Computed values

hexagonal Pt3InGa2 (P6/mmm, #191), spin-orbit: if heavy / Ziman's formula (on r2SCAN's electron-phonon coupling, with PBEsol's spin-orbit correction) / d ln ρe-ph/dT at T = 300 K (r2SCAN, SOC-corrected where applicable) 0.342 % per K
V5Si2N8 (P-6m2) / r2SCAN / ρ 4.91 g cm⁻³ / energy relative to competing phases 77 meV atom⁻¹ / E_coh 5.96 eV atom⁻¹ / density of states at the Fermi energy 0.32 per eV per atom
monoclinic Ba3Sr2Ge2N6 (C2/m, #12) / HSE06 / computed energy gap 2.2 eV
Sc4TiO8 (Amm2) / LDA / modulus of elasticity in shear 47 GPa / Young's modulus (Y) 129 GPa
triclinic Cs2Sn5Si3B16N16F24 (P1, #1) / HSE06 / computed Eg (direct) 5.35 eV / computed band-gap energy (incl. SOC) 5.18 eV / ρ 2.83 g cm⁻³ / energy relative to competing phases 26 meV atom⁻¹
tetragonal Ag3Au2Sb (P4/mmm, #123) / r2SCAN+rVV10 / ρ 12.38 g cm⁻³ / E_coh 3.27 eV atom⁻¹ / density of states at the Fermi energy 0.273 per eV per atom
tetragonal Ba3LaIr (P4/mmm, #123) / r2SCAN / formation enthalpy -0.3 eV atom⁻¹
monoclinic Ga2OF4 (P2_1/c, #14), temperature: 300 / Boltzmann equation in PET-MAD, on a structure that the potential relaxed and DFT didn't / average κL at 300 K (MLIP, BTE) 4.59 W/(m K) / lattice thermal conductivity (LTC) along the highest-LTC direction, MLFF-based BTE, 300 K 5.47 W/(m K) / lowest principal lattice thermal conductivity (LTC) at 300 K from a phonon BTE calculation with a machine learning potential (MLP) 3.34 W/(m K) / ratio of κL along the most conductive direction to that along the least conductive at 300 K (Boltzmann transport, ML interatomic potential) 1.64 / average isotopically pure lattice thermal conductivity at 300 K (BTE, machine-learning potential) 4.60 W/(m K) / avg. phonon linewidth/frequency (300 K, BTE, ML potential) 2.30 %
orthorhombic Mo3C2 (Pmn2_1, #31), (012) slab / r2SCAN / surface energy σ 2.8 J/m2
trigonal NaAlZr6N8 (P3m1, #156) / PBEsol / ρ 6.11 g cm⁻³ / energy relative to competing phases 45 meV atom⁻¹ / density of states at the Fermi energy 0.21 per eV per atom
tetragonal TiNb2C3 (I4_1/amd, #141) / r2SCAN with the coupling to phonons / electronic heat capacity coefficient calculated with r2SCAN, after any correction for spin-orbit interaction 7.08 mJ/(mol K²)
tetragonal Ru4AlGe3 (P4/mmm, #123) / r2SCAN / total magnetic moment per atom 0.0 μ_B/atom
monoclinic BiRh3O6 (C2/m, #12) / HSE06 / computed energy gap 2.3 eV
rhombohedral PtTe (R-3m, #166) / r2SCAN / formation enthalpy -0.2 eV atom⁻¹
half-Heusler ScPtSb (F-43m), (210) surface / r2SCAN / surface energy σ 1.5 J/m2
Ti4SiC3 (R-3m) / isotropic Eliashberg theory in r2SCAN / r2SCAN superconducting transition temperature from isotropic Eliashberg theory 0.0 K